Simulation summary

magnesium chromium oxide (MgCr4O8) (F-43m), FM state; LAK (remark: doubtful: it includes the strain energy of another functional's geometry); ΔHf: -2.43 eV per atom
ordered Sn0.5Ge0.25Si0.25O2 (I-4), biaxially strained by +0.8% in the (110) plane; rigid-ion Morse (force field); volume: 10.6 Å^3/atom
PtNiGeSi (Pm); GGA-PBE; D(E) averaged from about 0.2 eV below to about 0.2 eV above EF: 0.364 states/eV per atom
vanadium indium oxide (V3InO6) (R3), spin polarisation off; GGA-PBE; unit-cell edge length a: 6.050 Å; length of lattice vector c: 21.51 Å; calculated density: 2.656 g/cm^3; average nearest-neighbor distance ⟨dNN⟩: 1.770 Å